Simulation summary

formula & space group & system & theory & remark & surface energy [J/m²] \\
\hline
rhombohedral Y$_3$C$_2$ & R$\bar{3}$m, No. 166 & (11$\bar{2}$0) face, 7.2 Å film & AM05 & doubtful: it includes the strain energy of another functional's geometry & 1.48 \\
monoclinic TiZrC & C2/m, No. 12 & (0 0 1) face, 10.8 Å film & PBEsol & - & 2.50 \\
cubic AuSb & Fm$\bar{3}$m, No. 225 & (1 1 0) face, 6.0 Å film & HSE06 & doubtful: it includes the strain energy of another functional's geometry & 0.52 \\
tetragonal Na$_5$BrI$_4$ & I4/mmm, No. 139 & (1 0 0) face, 9.0 Å film & optPBE-vdW & doubtful: it includes the strain energy of another functional's geometry & 0.30 \\
orthorhombic AlAsO$_4$ & Cmmm, No. 65 & (1 0 0) face, 15.0 Å film & r2SCAN+rVV10 & - & 2.83 \\
tetragonal MnYGe & P4/nmm, No. 129 & (0 0 1) face, 14.3 Å film & r2SCAN & doubtful & 0.87 \\
Cd2ZnSSe2 & P3m1 & (11-20) surface, 6.2 Å film & PET-OMat-S (machine-learned potential) & - & 0.31 \\
Heusler AlAu$_2$Sc & - & (1 1 0) face, 6.9 Å film & PET-OMat-S (machine-learned potential) & - & 1.04 \\
orthorhombic InLa$_2$ & Pnma, No. 62 & (0 1 0) face, 11.1 Å film & HSE06 & doubtful: it includes the strain energy of another functional's geometry & 0.82 \\
hexagonal Au$_3$Pd & P6$_3$/mmc, No. 194 & (0001) face, 9.4 Å film & PBEsol & - & 1.17 \\
tetragonal Al$_4$InPSb$_4$ & I$\bar{4}$, No. 82 & (1 0 0) face, 14.4 Å film & PET-OMAD-S (machine-learned potential) & - & 0.89 \\
WGeAs & C2/m & (010) surface, 8.1 Å film & r2SCAN+SOC & doubtful: it includes the strain energy of another functional's geometry & 1.80 \\
tetragonal Sn$_2$Ba$_3$ & P4$_3$2$_1$2, No. 96 & (1 0 0) face, 6.5 Å film & r2SCAN & - & 0.55 \\
TaGe & P213 & (001) surface, 7.6 Å film & HSE06 & doubtful: it includes the strain energy of another functional's geometry & 2.12 \\
hexagonal Pd$_6$Y$_2$Sb$_3$ & P$\bar{6}$2m, No. 189 & (10$\bar{1}$0) face, 13.1 Å film & r2SCAN & doubtful: the cells may differ in a second way, such as a distortion that only some of them made, so their differences needn't come from the stated change & 0.83 \\
hexagonal InZr$_3$ & P6$_3$/mmc, No. 194 & (10$\bar{1}$0) face, 10.8 Å film & HSEsol & doubtful: it includes the strain energy of another functional's geometry & 1.95 \\
cubic RhIr$_3$ & Pm$\bar{3}$m, No. 221 & (1 1 1) face, 13.2 Å film & MS1 & doubtful: it includes the strain energy of another functional's geometry & 2.61 \\
hexagonal Ag$_6$CaSr$_2$ & P6/mmm, No. 191 & (10$\bar{1}$0) face, 7.1 Å film & SCAN+rVV10 & doubtful: it includes the strain energy of another functional's geometry & 0.88 \\
monoclinic Mo$_2$La$_2$C$_3$ & C2/m, No. 12 & (0 1 0) face, 8.6 Å film & PET-MAD-S 1.6 (machine-learned potential) & - & 1.69 \\
tetragonal Ir$_3$Si & I4/mcm, No. 140 & (1 0 1) face, 6.6 Å film & r2SCAN & - & 2.41 \\
CaZrNi2Sb2 & R3m & (11-20) surface, 4.3 Å film & r2SCAN & - & 1.23 \\
tetragonal PdRh$_4$Ta$_5$ & P4/mmm, No. 123 & (1 0 1) face, 8.4 Å film & MACE-MPA-0 (machine-learned potential) & - & 2.42 \\
monoclinic Ti$_2$Te & C2/m, No. 12 & (1 0 0) face, 14.1 Å film & PET-OMat-S (machine-learned potential) & - & 0.65 \\
orthorhombic GaRhY & Pnma, No. 62 & (0 1 0) face, 4.3 Å film & HISS & doubtful: it includes the strain energy of another functional's geometry & 1.46 \\